Computed values

Formula & Symmetry & Case & Method & Remark & Result \\
\hline
MgZn$_4$Se$_2$Te$_3$ & #160 & uniaxial strain ε = -1% along [1$\bar{1}$00] & SevenNet-l3i5 (machine-learned potential) & - & lowest zone-center optical phonon frequency (negative if imaginary) 28.90 cm^-1 \\
BaCuAlSi$_2$ & #119 & - & r²SCAN & doubtful: two programs disagree under PBEsol & polarization-averaged intraband plasma energy 3.307 eV \\
Ga$_2$AlP$_2$As & #156 & - & PBEsol on HSE06 bands + SOC & - & μ$_h$ in the basal plane at 300 K 324.7 cm² V⁻¹ s⁻¹; mobility of holes in the c direction at 300 K 111.1 cm² V⁻¹ s⁻¹; hole mobility at 300 K averaged over directions in the strained plane 324.7 cm² V⁻¹ s⁻¹; hole mobility μ$_h$ normal to the plane of strain at 300 K 111.1 cm² V⁻¹ s⁻¹ \\
BaRh$_2$As$_2$ & #139 & with the lattice vectors of BaRh$_2$P$_2$ & GGA-PBEsol & - & lowest zone-center optical phonon frequency (negative if imaginary) 101.3 cm^-1 \\
Pd7Fe & Fm-3m & - & GGA-PBEsol & - & atomic volume 14.3 Å3/atom \\
ScAl3N4 & Pm & +1% biaxial strain in the (100) plane & PET-OMat-S+D3(BJ) (machine-learned potential) & - & atomic volume 11.4 Å3/atom \\
YTiPtPd & #216 & - & GGA-PBEsol & - & average DOS within approximately ±0.2 eV of the Fermi level 1.133 states/eV per atom; ⟨v$_F$⟩ 3.266 10⁵ m/s \\
SrYZn & I4/mmm & - & GGA-PBEsol & - & formation energy from the elements -0.09 eV per atom \\